Computed values

Within LDA, Ca₂N₂Ni (I4/mmm) is found to have a max. atomic spin moment m_s of 0.893 μB.
Within r2SCAN, Y substituting for Ta in Ba2BiTaO6 (R-3) (1 in 4) is found to have a max. atomic spin moment m_s of 0.189 μB.
Cl₃MoO (C2) was studied in HISS (remark: doubtful: the result may have an error that comes from the set-up or the analysis), where its max. atomic spin moment m_s equals 0.505 μB.
Within HSE06, Ba₂CoO₆U (Fm3̄m) is found to have a max. atomic spin moment m_s of 2.641 μB.
Within r2SCAN+rVV10, the (112̄0) F₆FeLiRa surface (P312) (thickness t = 8.0 Å) is found to have a max. atomic spin moment m_s of 4.163 μB.
BiCl₆CoTl (P312) was studied in SOGGA, where its max. atomic spin moment m_s equals 2.503 μB.
Within r2SCAN, the point defect La(Sr) (site 2 of 2) in As₅AuSr₈ (I4̄) (1 in every 16 substituted) (remark: doubtful: the result may have an error that comes from the set-up or the analysis) is found to have a max. atomic spin moment m_s of 0.111 μB.
Within HISS, the (110) K₂NiO₂ surface (I4/mmm) (thickness t = 5.5 Å) is found to have a max. atomic spin moment m_s of 1.518 μB.